Computed values

When the 12 Zn atoms in amorphous In-Ga-Zn oxide (In:Ga:Zn = 2:3:1) (defect-free, quenched sample 3) is calculated with DFT (r2SCAN) (remark: not checked against measurements; a learned potential made the glass), the standard deviation over atoms of the initial-state Zn 1s shift is 0.24 eV, the lowest initial-state Zn 1s binding-energy shift (relative to their mean) is -0.53 eV and the highest initial-state Zn 1s binding-energy shift (relative to their mean) is 0.49 eV.